First-principles data

According to r²SCAN, the neutral oxygen vacancy in LuY2CuO6 (P-1, #2) (oxygen chemical potential at its upper limit) has a formation energy E_f of 2.24 eV.

According to r²SCAN, the neutral oxygen vacancy in BaSrAlTaO6 (F-43m, #216) (oxygen chemical potential at its upper limit) has a formation energy E_f of 7.04 eV.

According to r²SCAN, a neutral Al vacancy in Ta2AlC (R-3m) (Al-rich) has a formation energy E_f of 2.35 eV.

At the r²SCAN level, the neutral nitrogen vacancy in WMo35N19 (Cm, #8) (nitrogen chemical potential at its upper limit) shows a formation energy E_f of 0.33 eV.

According to r²SCAN, a neutral Al vacancy in Pm8Al3N6 (P-3m1) (Al-rich) has a formation energy E_f of 1.00 eV.

According to r2SCAN+rVV10, the neutral silver vacancy in Ag4Mg14InSbTe20 (I-4, #82) (silver chemical potential at its upper limit) has a formation energy E_f of 1.09 eV.

According to r²SCAN, the neutral aluminum vacancy in TiAl4C4 (P-3m1, #164) (aluminum chemical potential at its upper limit) has a formation energy E_f of 3.13 eV.

At the r²SCAN level, a neutral N vacancy in CaGd3Tb4N8 (I4/mmm) (N-rich) shows a formation energy E_f of 0.50 eV.

At the r2SCAN+rVV10 level, a neutral Th vacancy in Sr6BeTh6F30 (R-3) (Th-rich) shows a formation energy E_f of 3.76 eV.

According to r²SCAN, the neutral nitrogen vacancy in Y2Hf3N6 (C2/m, #12) (nitrogen chemical potential at its upper limit) has a formation energy E_f of 3.05 eV.

At the r2SCAN+rVV10 level, the neutral sulfur vacancy in K3Sr16Sm5As2S22 (C2/m, #12) (sulfur chemical potential at its upper limit) shows a formation energy E_f of 5.09 eV.

According to r²SCAN, the neutral nitrogen vacancy in Y2AlN3 (C2/c, #15) (nitrogen chemical potential at its upper limit) has a formation energy E_f of 4.05 eV.